* amorphous InGaZnO4 of low density (4.75 g/cm³), Ga atom (bonded to 4 O at 1.81 to 1.86 Å), defect-free, quenched sample 5: r²SCAN (remark: such values missed their lab check; a learned potential made the glass) gallium-71 quadrupolar coupling C_Q 14.7 MHz, quadrupolar asymmetry parameter ηQ 0.39